{"compound": "ordered In₀.₈Al₀.₂As₀.₂P₀.₆Sb₀.₂", "space_group": "P1", "method": "GGA-PBEsol", "mean atomic volume [Å³ per atom]": 26.3}
{"compound": "InAlO₃", "space_group": "R3c", "system": "Ga_Al center, 1-in-8 replacement", "method": "GGA-PBEsol", "unit-cell parameter a [Å]": 5.166, "c lattice constant [Å]": 13.40, "mean dopant-site bond length (CN = 6) [Å]": 1.999, "volume change per atom [%]": 1.101}